Computed values

DD-PBE0 on HSE06 geometries run on sapphire (aluminum(III) oxide), silicon–nitrogen complex (Si_Al–N_O), charge -1, spin 1/2, about C1 symmetry, nucleus: Al with 6 O at 1.84 to 1.97 Å, 3.34 Å from the atom with the most spin (remark: this charge is never the stable one; the isotropic part lacks core polarization) finished: ²⁷Al isotropic hyperfine coupling constant = 19.8 MHz, ²⁷Al anisotropic hyperfine constant b (A∥ = a + 2b) = 1.27 MHz
r2SCAN+rVV10 run on a-InGaZnO₄ (6.9 OH/nm²), band of the Ga-O stretch of O bonded to Ga and W (one mode per cell) at the reacting site before the step O-WF5* + H2O → O-WF4(OH)* + HF (earlier: WF6 binds at O-H and loses F as HF), 1.2 nm² cell (remark: such values missed their lab check in r2SCAN+rVV10; one small patch, and a learned potential made the glass; less sure, as it couples to atoms that were held) finished: harmonic frequency = 460 cm-1, harmonic wavenumber after deuteration (H → D) = 460 cm-1
transition-state theory on rev-vdW-DF2//r2SCAN+rVV10 run on amorphous Si₂N₂O with NH₂, OH and NH surface densities of 1.7, 3.4 and 3.4 nm⁻², respectively, etch step (*N)(*O)2SiF + H2O(g) → (*N)(*O)SiF(OH) + *OH (H2O breaking the Si-O back bond), at the Si that starts bonded to F at 1.59, O at 1.62, O at 1.62 and N at 1.70 Å, whose 1.62 Å bond breaks, 1.18 nm² cell (remark: r2SCAN+rVV10 missed its lab check on barriers; its edge-sharing tetrahedra may be unusually reactive; one patch of a glass that a learned potential made; one site of one small amorphous model; the surface is metastable, as it has a lower form) finished: log10 of the reaction rate per free site in s⁻¹ from the gas phase at 1 Torr and 250 °C = -4.5, log10 of the reaction rate per free site in s⁻¹ from the gas phase at 1 Torr and 600 °C = -1.8, log10 of the rate constant in s⁻¹ for reaction from the adsorbed state at 25 °C = -11.0, log10 of the rate constant in s⁻¹ for reaction from the adsorbed state at 250 °C = -0.8, log10 of the rate constant in s⁻¹ for reaction from the adsorbed state at 600 °C = 4.6
r2SCAN ΔSCF run on CaF2 (space group Fm-3m), La on Ca's site next to O on F's site, charge 0, atom: O with 1 La at 2.17 Å, 3 Ca at 2.31 Å and 3 F at 2.81 to 2.82 Å, part of the defect (remark: such values missed their lab check) finished: O 1s binding energy minus that of oxygen substituting for fluorine in charge state -1 = 1.39 eV, initial-state component of the O 1s XPS chemical shift, referenced to oxygen substituting for fluorine in the -1 charge state = 1.47 eV, final-state contribution to the O 1s core-level shift relative to O on the F site in charge state -1 = -0.08 eV
r2SCAN+rVV10 run on adsorbate-free GaAs(110), reaction Zn(C2H5)2(g) → ZnC2H5* + C2H5* (dissociative adsorption; ZnC2H5 goes to the As atom and C2H5 to the Ga atom) at two bonded surface atoms (bare Ga and bare As), 1.35 nm² cell finished: d(Zn-As) of the new bond, product = 2.35 angstrom, d(C-Ga) of the new bond, product = 1.99 angstrom
ωB97M-V/SMD//B3LYP-D4 run on aqueous cleavage of the Si-O bond of Si(OH)₃-OC(O)CH₃ (a cluster model of deposited SiO₂) by H₃PO₄, 3 further explicit waters, etchant at 1 mol/L, associative path (remark: this method missed its lab check) finished: G(reactant complex) − G(separated reactants) at 25 °C = 11.3 kJ/mol, ΔG of TS1 for Si-O bond formation at 25 °C with respect to the separate reactants = 36.6 kJ/mol, ΔG(separated reactants → intermediate adduct) at 25 °C = 28.3 kJ/mol, ΔG(separated reactants → product complex) at 25 °C = -11.5 kJ/mol
rev-vdW-DF2 run on (101)-oriented alpha-cristobalite SiO₂ with 4.9 Q3 Si-OH surface sites per nm², band of the Hf-N stretch of N bonded to two C and Hf (mixed with the skeletal bend at N bonded to two C and Hf; the lower in wavenumber of 2 such; one mode per cell) at the reacting site before the step O-Hf(C5H5)(NMe2)2* → O-HfH(C5H5)(NMe2)* + MeN=CH2 (earlier: HfCp(NMe2)3 binds at O-H and loses NMe2 as HNMe2), 1.6 nm² cell (remark: not checked against measurements) finished: IR intensity per cell with the field normal to the surface = 0.2 km/mol
HSE06 on r2SCAN geometries run on amorphous gallium zinc oxide with an atomic Ga:Zn ratio of 5:1, Ga atom (bonded to 4 O; 3.21 Å from the defect) at interstitial H (charge -1; as H on metal; nearest metals Ga at 1.6 Å, Zn at 1.9 Å, Ga at 3.0 Å, Ga at 3.2 Å and Ga at 3.2 Å) (remark: such values missed their lab check; a learned potential made the glass; usually not the lowest form at this charge) finished: C_Q(⁷¹Ga) = -11.9 MHz